DFT results

formula  symmetry  method  remark  result
Cu3SiO4  C2  HSE06 hybrid DFT  -  cell volume per atom 11.2 A^3/atom
HgCu₄S₃  Amm2  HSEsol  -  calculated minimum direct band gap 0.97 eV; mass density 6.74 g/cm^3; energy above the lowest-energy combination of other phases 38 meV per atom
Ra₂Sb  I4/mmm  r²SCAN+rVV10  -  enthalpy of formation -0.94 eV atom⁻¹
Fe₈Ni₃TeO₁₈  P3  r²SCAN+U  -  rigidity modulus 87 GPa; Young's modulus 228 GPa
Pd₄Ni₃  I4/mmm  r2SCAN meta-GGA  -  cell volume per atom 13.2 A^3/atom
CoCuO₂  P1̄  r²SCAN+U  -  K_0 95 GPa
Fe₂Mn  I4/mmm  r2SCAN meta-GGA  -  mass density 7.53 g/cm^3; energy above the lowest-energy combination of other phases 101 meV per atom; cohesive energy per atom 4.09 eV atom⁻¹; D(E_F) 0.58 per eV per atom
AlMnSi₂  Cmcm  r2SCAN meta-GGA  -  enthalpy of formation -0.15 eV atom⁻¹
Co₂Mn₃  R3̄m  r2SCAN meta-GGA  -  rigidity modulus 80 GPa; Young's modulus 196 GPa
AgVNO5  P-1  r²SCAN+U+rVV10  -  enthalpy of formation -1.17 eV atom⁻¹
Ir₃Ru₂Ti₃Si₂O₂₀  Cmm2  r²SCAN+U  the magnetic order is undecided  magnetic moment 0.08 μB per atom
WCuF₈  P2₁  r²SCAN+rVV10  -  magnetic moment 0.00 μB per atom